breakdown of Al(CH3)Cl already adsorbed on rhodium (111) into AlCl* and CH3* was studied in harmonic transition-state theory on r2SCAN+rVV10//rev-vdW-DF2 (remark: the same calculation in rev-vdW-DF2 missed its lab check on barriers; the slab's lower magnetic state isn't used), where its log10 of the rate constant of the forward reaction in s⁻¹ at 200 °C equals 10.7, its log10 of the rate constant of the forward reaction in s⁻¹ at 300 °C equals 11.0, its log10 of the rate constant of the forward reaction in s⁻¹ at 400 °C equals 11.2 and its log10(k_rev/s⁻¹) at 300 °C, per site at unit coverages equals 9.5.